Calculated properties

1. fourth transition state in the aqueous cleavage of the Si-O bond of Si(NH2)(OH)2-OSiH3 (a cluster model of silicon oxynitride) by H2F3⁻, 3 further explicit waters, etchant at 1 mol/L, associative path; at this point: Si-O breaks: ωB97M-V/SMD//B3LYP-D4 Si-O Wiberg bond order (bond to the leaving group) 0.17, IAO partial charge of the central Si 1.92 e, IAO atomic charge on the departing O atom -0.89 e
2. third transition state in the aqueous cleavage of the Si-O bond of Si(OH)3-OC(O)CH3 (a cluster model of deposited SiO2) by HF, 3 further explicit waters, etchant at 1 mol/L, associative path; at this point: Si-O breaks and H transfer: ωB97M-V/SMD//B3LYP-D4 Si-O Wiberg bond order (bond to the leaving group) 0.39, IAO partial charge of the central Si 1.94 e, IAO atomic charge on the departing O atom -0.63 e
3. first transition state in the aqueous cleavage of the Si-O bond of Si(OSiH3)2F-OSiH3 (a cluster model of SiO2) by water (helped by acetic acid), 3 further explicit waters, etchant at 1 mol/L, associative path; at this point: Si-O forms: ωB97M-V/SMD//B3LYP-D4 Si-O Wiberg bond order (bond to the leaving group) 0.74, IAO partial charge of the central Si 1.95 e, IAO atomic charge on the departing O atom -1.01 e, Wiberg index for the partially formed Si-O bond 0.19
4. the first transition state in the aqueous cleavage of the Si-O bond of SiH3-OH by water (helped by H3PO4), 3 further explicit waters, etchant at 1 mol/L, associative path; at this point: Si-O forms and H transfer: ωB97M-V/SMD//B3LYP-D4 Si-O Wiberg bond order (bond to the leaving group) 0.55, IAO partial charge of the central Si 0.98 e, IAO atomic charge on the departing O atom -0.80 e, Wiberg index for the partially formed Si-O bond 0.23
5. second transition state in the aqueous cleavage of the Si-O bond of SiF3-OSn(OH)3 (a cluster model of a silicate of Sn) by HF, 3 further explicit waters, etchant at 1 mol/L, associative path; at this point: 2 H transfers: ωB97M-V/SMD//B3LYP-D4 Si-O Wiberg bond order (bond to the leaving group) 0.70, IAO partial charge of the central Si 2.04 e, IAO atomic charge on the departing O atom -0.95 e
6. the second transition state in the aqueous cleavage of the Si-O bond of Si(OH)3-OH by HF2⁻, 4 further explicit waters, etchant at 1 mol/L, associative path; at this point: H transfer: ωB97M-V/SMD//B3LYP-D4 Si-O Wiberg bond order (bond to the leaving group) 0.45, IAO partial charge of the central Si 1.91 e, IAO atomic charge on the departing O atom -0.77 e
7. transition state 2 in the aqueous-phase scission of the Si-O bond of Si(OSiH3)3-OSiH3, a cluster model of SiO2, by the OH⁻ anion accompanied by N(CH3)4⁺, 3 further explicit waters, etchant at 1 mol/L, its parts already together, associative path; at this point: Si-O breaks: ωB97M-V/SMD//B3LYP-D4 Si-O Wiberg bond order (bond to the leaving group) 0.18, IAO partial charge of the central Si 1.88 e, IAO atomic charge on the departing O atom -1.04 e
8. second transition state in the aqueous cleavage of the Si-O bond of SiF-O at a bridgehead of the cage Si(OSiH2O)3SiH (a cluster model of SiO2) by HF, 3 further explicit waters, etchant at 1 mol/L, associative path; at this point: H transfer: ωB97M-V/SMD//B3LYP-D4 Si-O Wiberg bond order (bond to the leaving group) 0.40, IAO partial charge of the central Si 1.97 e, IAO atomic charge on the departing O atom -0.90 e